Computed values

Task: estimate the MS2 result for VTaC2 (P4mm).
Answer: density of states within about 0.4 eV of the Fermi energy 0.451 states/eV per atom

Q: What does PBEsol give for Sc6In2CN (Fm-3m)?
A: The ΔEf is -1.0 eV atom⁻¹.